DFT results

CoSnNbO6 in Pnc2 by r2SCAN+U+rVV10 → largest atomic magnetic moment 3.03 μ_B, μ_0M_s 0.00 T, FM stabilisation energy against the most favourable competing order -12 meV per magnetic atom
Gd3Ni2Pb in Pnma by r2SCAN meta-GGA → largest atomic magnetic moment 7.17 μ_B, μ_0M_s 1.80 T, magnitude of the spin polarisation P at the Fermi energy 19 %, FM stabilisation energy against the most favourable competing order 7 meV per magnetic atom
MgTcO3 in R3c by r2SCAN meta-GGA → largest atomic magnetic moment 1.59 μ_B, μ_0M_s 0.00 T, FM stabilisation energy against the most favourable competing order -130.9 meV per magnetic atom
Cr2Mn2Fe2Si5 in Ibam by DFT (PBEsol) → largest atomic magnetic moment 1.04 μ_B, μ_0M_s 0.00 T, magnitude of the spin polarisation P at the Fermi energy 0.00 %
Fe5B2Sb in I4/mcm by r2SCAN meta-GGA → largest atomic magnetic moment 2.63 μ_B, μ_0M_s 0.00 T, magnitude of the spin polarisation P at the Fermi energy 0.00 %, FM stabilisation energy against the most favourable competing order -17 meV per magnetic atom
Co12Pd4N3 in I4/mmm by r2SCAN meta-GGA → largest atomic magnetic moment 2.16 μ_B, μ_0M_s 1.28 T, magnitude of the spin polarisation P at the Fermi energy 72 %, FM stabilisation energy against the most favourable competing order 20 meV per magnetic atom
EuNi3N3 in C2/c by r2SCAN meta-GGA → largest atomic magnetic moment 6.39 μ_B, μ_0M_s 0.82 T, magnitude of the spin polarisation P at the Fermi energy 9 %
Li2Co2Rh2Ga5 in Pmmn by r2SCAN meta-GGA (remark: the magnetic order is undecided) → largest atomic magnetic moment 2.23 μ_B, μ_0M_s 0.25 T, magnitude of the spin polarisation P at the Fermi energy 10 %, FM stabilisation energy against the most favourable competing order 1 meV per magnetic atom